reconstructed bare m-HfO2 (001), with O swapped for 2 Cl at 5.7 nm⁻², recoil ejection of HfCl4 from the surface, whole-group outward normal kick of HfCl4 (shared ligands counted), surface bonds 2 Hf-O + 3 Cl-Hf, Hf depth 2.26 Å below the highest atom, 1.06 nm² cell at 0 K; RPBE on r²SCAN geometries (remark: not checked against measurements); energy cost of removing a neutral HfCl4 group with both fragment and surface held rigid: 6.07 eV
a-SiO2 (4.1 OH/nm²), band of the symmetric N-C stretch of CH3 bonded to N (one mode per cell) at the reacting site after the step O-H* + SiMe3(NMe2) → O-SiMe2(NMe2)* + CH4, computational cell 1.5 nm² in area; r²SCAN+rVV10 (remark: not checked against measurements; one small patch, and a learned potential made the glass; noisy force constants; the product may have lower forms); IR band intensity per simulation cell (electric field along the surface normal): 0.7 km/mol
non-crystalline In–Ga–Zn oxide with [In]:[Ga]:[Zn] = 1:4:1, O atom (bonded to 3 In and 1 Ga; 2.69 Å from the defect) at an O vacancy holding one H (charge +1; as H on metal; the missing O was bonded to 2 Ga; nearest metals Ga at 1.8 Å, Ga at 2.4 Å, Zn at 2.7 Å, Ga at 2.9 Å and Zn at 3.0 Å); r2SCAN meta-GGA (remark: not checked against measurements; a learned potential made the glass; without the cell's charged background, about 0.2 eV higher per unit of positive charge; with the core hole its sign may differ); initial-state O 1s binding energy relative to the average for oxygen in the defect-free film: 0.00 eV; defect-induced initial-state shift in the O 1s binding energy of the same atom: 0.06 eV
surface reaction BOC(CH3)(CHC(CH3)(O))(ads) → acac(ads) + B(ads) on Ir(100), acac: acetylacetonate; harmonic transition-state theory on r²SCAN+rVV10//rev-vdW-DF2 (remark: the same calculation in rev-vdW-DF2 missed its lab check on barriers; the barrier may be too low, as DFT didn't follow the whole path); log10(k1/s⁻¹), forward step, T = 200 °C: -0.3; log10(k1/s⁻¹), forward step, T = 300 °C: 2.2; log10(k1/s⁻¹), forward step, T = 400 °C: 3.9; log10(k_rev/s⁻¹) at 300 °C, per site at unit coverages: 2.7
P substituting for Ni at the coincidence interface of NiAl(110) with two sheets of graphene, one solute atom per 1.04 nm², matched at 9:20 surface cells, rotated by 30°, graphene strained by 0.8% and -1.2%; r²SCAN+rVV10 (remark: not checked against measurements; an idealized interface, with no sites tried inside the graphene); bulk-to-free-surface segregation energy of a substitutional solute, bulk NiAl to NiAl fracture surface (negative ⇒ segregation favoured): -1.96 eV
oxygen vacancy (V_O) in the vicinity of the SiO2/Si(110) interface, 2-coordinated site (all Si) in amorphous SiO2, 3.4 Å away from interface 2; TASK (remark: one site in one model; a metastable level in HSE06; the carrier is trapped on other atoms nearby; its rebonding leaves an atom further out short of a bond; the same calculation in HSE06 missed its lab check); defect level (+2/+1) above EV of silicon: 0.08 eV
H3O⁺-assisted cleavage of the Si-Si bond in the silicon model cluster SiH2(OH)-SiH3 by HF in water, associative route in 1 M pre-associated etchant with 3 extra explicit solvent waters; ωB97M-V/C-PCM//B3LYP-D4 (remark: this method missed its lab check); relative Gibbs energy of the pre-reactive complex (25 °C, separated reactants as zero): 31.7 kJ/mol; Gibbs activation energy ΔG‡ of TS1 measured from the separate reactants (3 H transfers with formation of the Si-F bond, 25 °C): 51.4 kJ/mol; free energy of the adduct intermediate relative to the isolated reactants at 25 °C: 13.8 kJ/mol; Gibbs free energy of TS2 (Si–Si cleavage with 3 H transfers) relative to the separated reactants at 25 °C: 121.3 kJ/mol; ΔG of the product complex vs. separated reactants (25 °C): -107.0 kJ/mol
cubic MgAl2O4 (#227), spinel, (111)[-1-12] shear, all other stress components relaxed; DFT (PBEsol); shear stress (true) at 1.4% applied shear strain: 1.02 GPa; shear stress (true) at 3.5% applied shear strain: 2.64 GPa; shear stress (true) at 7% applied shear strain: 5.52 GPa; shear stress (true) at 10.5% applied shear strain: 8.53 GPa; shear stress (true) at 14% applied shear strain: 11.5 GPa; shear stress (true) at 17.5% applied shear strain: 14.3 GPa
NH3 adsorbed on Ru(10-15) precovered with 1.8 acac per nm², 1.69 nm² cell, acac: acetylacetonate; rev-vdW-DF2; net charge of the adsorbed species by Bader analysis: 0.15 e; adsorption-induced work function change: -0.01 eV; ω_max of the adsorbate (harmonic): 3453 cm^-1
the gas-phase insertion Ta(CH3)3Cl2 + SiHCl → Ta(SiHCl2)(CH3)3Cl; PBE0-D3(BJ)//ωB97X-D3(BJ) (remark: the same calculation in ωB97M-V missed its lab check on transition metals' reaction enthalpies); ΔH_rxn at 298 K: -139.6 kJ/mol
individual Co atom on the (0001) surface of Zr; DFT (PBEsol) (remark: the same calculation in r2SCAN+rVV10 missed its lab check on barriers; the adatom is metastable, as it's lower once it enters or rearranges the surface; functionals disagree on its spin); Ed (hopping, easiest direction): 0.386 eV
solid C9H27B3N6 (SMILES CN(C)B1N(C)B(N(C)C)N(C)B(N(C)C)N1C), molecular crystal in the P-1 structure, primitive cell of 2 formula units; rev-vdW-DF2 (remark: this method missed its lab check on differences between like compounds; probably too high, as the crystal has no thermal expansion or disorder); entropy of sublimation at 298 K and 1 bar: 235 J/(mol K)